transition-state theory on HSE06-D3(BJ)//r²SCAN+rVV10 (no better than guessing on published processes) gives the initial uptake of Ge2H6 with no inhibitor on H:Si(110) with one H per top Si atom vs a-SiO2 (4.1 OH nm⁻²) (at 10 Pa precursor) (remark: r2SCAN+rVV10 missed its lab check on sticking probabilities; first steps on ideal surfaces, not a film's selectivity; one patch of a glass that a learned potential made; the limits are for a further step that takes 1 s or no time; the slab has a lower form; this approach missed its lab check on selectivity; uptake on H-terminated Si(110) is rough) a lower limit of log10 of the uptake rate on H-terminated Si(110) over that on SiO2 (400 °C) of -5.8 and a upper limit of log10 of the uptake rate on H-terminated Si(110) over that on SiO2 (400 °C) of -4.8.
r²SCAN+rVV10 predicts that the reaction Ru(EtCp)2 → C14H17Ru* + H* (by C-H scission; Ru(EtCp)2 = bis(ethylcyclopentadienyl)ruthenium) at a full inhibitor layer of imidazole (bound by imidazole → C3H3N2* + ½ H2; 6.1 per nm²), less one molecule per cell, on bare Cu(111) slab (lateral cell area: 1.48 nm²) (remark: not checked against measurements) has a transition-state energy (relative to the separated reactants) of 1.44 eV, an activation barrier (from the adsorbed state) of 2.23 eV, a shift of the transition-state energy by the inhibitor (inhibited less uninhibited surface, each at its best site) of 1.48 eV and a reaction energy (from the separated reactants to the adsorbed products) of 0.36 eV.
optB88-vdW//r²SCAN+rVV10 predicts that bis(ethylcyclopentadienyl)ruthenium adsorbed on a full inhibitor layer of (dimethylamino)trimethylsilane (bound by SiMe3(NMe2) → SiC5H14N* + ½ H2; 2.2 per nm²), less one molecule per cell, on bare Ru(10-10) (0.92 nm² cell) (remark: not checked against measurements; crowded by its periodic images; its electronic state is in doubt; r2SCAN+rVV10's magnetism here may be an artefact) has a molecular adsorption energy (negative if bound) of -1.46 eV.
transition-state theory on ωB97M-V//r²SCAN+rVV10 gives the reaction Ru(EtCp)* + H2 → RuH* + EtCpH on β-Si3N4(0001) with 6.0 OH and 6.0 NH per nm², carrying the product of O-H* + Ru(EtCp)(NC4H4) → O-Ru(EtCp)* + pyrrole (1.50 nm² slab cell, gas phase at 10 Pa) (remark: not checked against measurements; a spin crossing wasn't calculated; other bonds change too; the saddle may be that of another motion; the slab has a lower form; with estimated vibrations) a log10 of the net rate per site in s⁻¹, ignoring competing reactions (150 °C) of -47.9, a log10 of the net rate per site in s⁻¹, ignoring competing reactions (250 °C) of -38.3, a log10 of the net rate per site in s⁻¹, ignoring competing reactions (350 °C) of -31.7 and a log10 of the net rate per site in s⁻¹, ignoring competing reactions (450 °C) of -27.0.
transition-state theory on optB88-vdW//r²SCAN+rVV10 predicts that the reaction Cl* + Hf(NEtMe)4 → NEtMe* + HfCl(NEtMe)3 (Hf(NEtMe)4 = tetrakis(ethylmethylamido)hafnium) on α-cristobalite SiO2(101) with 4.9 Cl per nm² (1.63 nm² cell, gas at 10 Pa) (remark: r2SCAN+rVV10 missed its lab check on sticking probabilities; a lower path may exist) has a Arrhenius activation energy of the reaction from the adsorbed state (250 °C) of 0.96 eV, a log10 of the rate constant of the reaction from the adsorbed state in s⁻¹ (250 °C) of 1.7, a log10 of the reverse rate constant in s⁻¹ (250 °C) of 8.7 and a log10 of the reaction probability per collision (250 °C) of -9.2.
transition-state theory on rev-vdW-DF2//r²SCAN+rVV10 gives the reaction [C6H6N]* + MoCl5 → Cl* + [C6H6N]MoCl4 at a full inhibitor layer of aniline (bound by aniline → C6H6N* + H*; 3.6 per nm²), less one molecule per cell, on clean CoSi2(111) whose top three atomic planes are Si, Co and Si, in that order (1.10 nm² slab cell, gas phase at 10 Pa) (remark: not checked against measurements; from a constrained structure, not a true saddle; with estimated vibrations) a Arrhenius activation energy of the reaction from the adsorbed state (400 °C) of 0.28 eV, a log10 of the rate constant of the reaction from the adsorbed state in s⁻¹ (400 °C) of 11.1 and a log10 of the reaction probability per collision (400 °C) of 0.0.
transition-state theory on ωB97M-V//r²SCAN+rVV10 predicts that the reaction O-[C3H9Si]* + TiCl4 → O-TiCl3* + [C3H9Si]Cl at a full inhibitor layer of (dimethylamino)trimethylsilane (bound by SiMe3(NMe2) + H* → SiC3H9* + C2H7N; 3.4 per nm²), less one molecule per cell, on non-crystalline TiO2 with 4.1 surface OH groups per square nanometer (1.46 nm² slab cell, gas phase at 10 Pa) (remark: not checked against measurements; one patch of a glass that a learned potential made; with estimated vibrations) has a log10 of the rate constant of the reaction from the adsorbed state in s⁻¹ (250 °C) of -0.1.
transition-state theory on ωB97M-V//r²SCAN+rVV10 predicts that the reaction Si-H* + Hf(NEtMe)4 → Si-NEtMe* + HfH(NEtMe)3 (Hf(NEtMe)4 = tetrakis(ethylmethylamido)hafnium) on Si0.5Ge0.5(100)-(2×1), with one H on each dimer atom (1.22 nm² cell, gas at 10 Pa) (remark: r2SCAN+rVV10 missed its lab check on sticking probabilities; a lower path may exist; crowded by its periodic images; one random arrangement of the alloy; with estimated vibrations) has a log10 of the rate constant of the reaction from the adsorbed state in s⁻¹ (250 °C) of 3.2.
HSE06-D3(BJ)//r²SCAN+rVV10 gives the reaction C2H5O* + H2 → EtOH + H* at a full inhibitor layer of ethanol (bound by EtOH + OH* → C2H5O* + H2O; 5.7 per nm²) on wurtzite-type CoO(0001) surface with a bridging OH coverage of 5.7 nm⁻² (model of the native oxide of Co) (lateral cell area: 1.40 nm²) (remark: r2SCAN+rVV10 missed its lab check on layers' densities and losses; the reference surface relaxed to a lower form) a transition-state energy (relative to the separated reactants) of 0.58 eV, a reaction energy (from the separated reactants to the adsorbed products) of 0.32 eV, a reaction energy (from the separated reactants to the separated products) of 1.19 eV, a reaction energy (from the separated reactants to the separated products, with the surface annealed) of 1.06 eV and a desorption energy of the gaseous product of 0.88 eV.
transition-state theory on r²SCAN+rVV10 gives H2 adsorbed on amorphous MoO3 with 4.1 OH per nm² (a model of molybdenum's native oxide), carrying the product of Ru(cymene)(chd) → Ru(cymene)* + chd (1.46 nm² cell, gas at 10 Pa) (remark: not checked against measurements; includes a rearrangement of the surface; one patch of a glass that a learned potential made; the precursor's own reaction is doubtful) a log10 of the equilibrium fractional coverage by the intact molecule, ignoring reactions (250 °C) of -9.1.
transition-state theory on r²SCAN+rVV10 predicts that the reaction Ru(EtCp)(dmpd) → C14H19Ru* + H* (by C-H scission; Ru(EtCp)(dmpd) = (2,4-dimethylpentadienyl)(ethylcyclopentadienyl)ruthenium) on bare Pt(111) slab (1.07 nm² slab cell, gas phase at 10 Pa) (remark: this method missed its lab check on sticking probabilities; a higher saddle may lie on the way; assumes that the H is carried off; crowded by its periodic images; its electronic state is in doubt; the adsorbed molecule has a nearly broken bond) has a log10 of the net rate per site in s⁻¹, ignoring competing reactions (150 °C) of 3.6, a log10 of the net rate per site in s⁻¹, ignoring competing reactions (250 °C) of 4.1, a log10 of the net rate per site in s⁻¹, ignoring competing reactions (350 °C) of 4.1 and a log10 of the net rate per site in s⁻¹, ignoring competing reactions (450 °C) of 4.1.
r²SCAN+rVV10 gives the reaction HfCl4 → HfCl3* + Cl* at a full inhibitor layer of aniline (bound by aniline → C6H6N* + ½ H2; 3.4 per nm²), less one molecule per cell, on bare W-terminated (0001) WC (lateral cell area: 0.88 nm²) (remark: not checked against measurements; the layer has a lower form) a reaction energy (from the separated reactants to the adsorbed products) of -2.61 eV.